Calculated properties

[r²SCAN+rVV10//rev-vdW-DF2] CH3NHC adsorbed on the Ir(111) surface (remark: the same calculation in rev-vdW-DF2 missed its lab check): formation energy referenced to gas-phase CH4, NH3 and H2 = 1.31 eV
[r²SCAN + Boltzmann transport with a constant mean free path] Sn2Ni2La (P4/nmm, No. 129), r2SCAN lattice parameters and atomic positions (remark: not checked against measurements): transverse orbital magnetoresistance Δρ/ρ at Bλ = 100 T nm (averaged over three axes) = 2.3 %, transverse orbital magnetoresistance Δρ/ρ at Bλ = 1000 T nm (averaged over three axes) = 52 %, longitudinal orbital magnetoresistance Δρ/ρ at Bℓ = 100 T nm, averaged over three axes = 0.85 %, longitudinal orbital magnetoresistance Δρ/ρ at Bℓ = 1000 T nm, averaged over three axes = 12 %
[ωB97M-V//r²SCAN+rVV10] SiMe3(NEt2) adsorbed on Si0.5Ge0.5(100)-(2×1), with one H on each dimer atom, molecularly adsorbed at 0.82 per nm² (remark: not checked against measurements; one random arrangement of the alloy): E_ads (negative for stable adsorption) = -0.70 eV
[PW6B95-D3(BJ)//ωB97X-D3(BJ)] complex of SiH2Cl2 with atomic oxygen that precedes the gas-phase abstraction yielding SiHCl2 and OH, S = 1 (remark: not checked against measurements): 298 K enthalpy referenced to the isolated reactants = -7.3 kJ mol⁻¹
[LAK on r²SCAN geometries] low-density amorphous InGaZnO4 (5.53 g/cm³), Zn atom (bonded to 4 O; to 5 O without the defect; 3.69 Å from the defect) at interstitial H (charge +1; as a hydroxyl; nearest metals Zn at 2.4 Å, In at 2.6 Å, In at 2.7 Å, Ga at 2.9 Å and In at 3.4 Å) (remark: such values missed their lab check; a learned potential made the glass; includes a lasting rearrangement of the glass): electric quadrupole interaction constant C_Q(⁶⁷Zn) = 18.0 MHz
[rev-vdW-DF2] an adlayer of SiH3 on Sc/Si-terminated ScSi(010) (axes c < a < b), 1.16 nm² cell (remark: at best metastable in rev-vdW-DF2): φ (coverage 8.6 nm⁻²) = 4.65 eV, mean Bader charge per adsorbate at 8.6 per nm² = -0.42 e
[optB88-vdW//r²SCAN+rVV10] bare Ru(0001) slab, reaction Ru(PhEt)(Et-chd) → Ru(PhEt)* + Et-chd* (Ru(PhEt)(Et-chd) = (1-ethyl-1,4-cyclohexadiene)(ethylbenzene)ruthenium) at a full inhibitor layer of 3-hexyne (bound by hexyne → C6H9* + ½ H2; 3.2 per nm²), less one molecule per cell,, 1.57 nm² surface unit cell (remark: not checked against measurements; from a constrained structure, not a true saddle): TS energy relative to separated reactants = 4.04 eV, barrier height measured from the adsorbed state = 4.89 eV, change in transition-state energy on inhibition, inhibited minus uninhibited, most favourable site on each surface = 5.85 eV
[r²SCAN+rVV10] slab model of the monoclinic ZrO2 (-101) surface (P21/c, free-standing, 8 cation layers), bare surfaces (remark: not checked against measurements): in-plane cation–anion polar displacement magnitude δ∥ at the film center = 0.040 Å, absolute out-of-plane polar displacement of the cations with respect to the anions at mid-film = 0.000 Å
[HSE06] 4H-carborundum, iron at an interstitial site (Fe_{i}), 4H polytype, charge 0, spin 1, about C3v symmetry, nucleus: Fe with 4 C at 1.83 to 2.05 Å and 6 Si at 2.21 to 2.33 Å, part of the defect and with the most spin (remark: transition-metal guests' couplings missed their lab check; the orbital term is left out, and may be large): principal value of A(⁵⁷Fe) closest to zero = -5.71 MHz, principal component of the ⁵⁷Fe hyperfine tensor (second largest in magnitude) = -16.8 MHz, largest-magnitude principal value of the ⁵⁷Fe hyperfine tensor = -16.8 MHz, ⁵⁷Fe Fermi contact hyperfine term due to core spin polarization = -26.4 MHz
[r2SCAN] initially clean Mo(110) with 4.8 H atoms added per nm², recoil ejection of H from the surface, topmost H, bonded to 3 Mo atoms of the slab, initial velocity along the outward normal, 0.84 nm² supercell, T = 0 K (remark: this method missed its lab check on differences between elements' cohesive energies): unrelaxed removal energy of neutral H (all atoms fixed) = 3.15 eV
[r²SCAN + transition-state theory with a kT/h prefactor] O vacancy near the amorphous SiO2/amorphous InGaZnO4 interface, 6.4 Å into the amorphous InGaZnO4 from interface 1, total charge 0, reaction: the O vacancy + H2 → 2 H on its cations (remark: one path at one site in one model; may include a change elsewhere in the stack; not checked against measurements): common logarithm of the zero-point-corrected back-reaction rate in s⁻¹ at 125 °C = -2.7, common logarithm of the zero-point-corrected back-reaction rate in s⁻¹ at 400 °C = 3.9
[RPBE//rev-vdW-DF2] N2H4 adsorbed on the N termination of epsilon-TaN(10-11) (remark: the same calculation in rev-vdW-DF2 missed its lab check): adsorption energy (negative values indicate binding) = -1.17 eV, formation energy ΔEf with respect to gaseous NH3 and H2 = 0.84 eV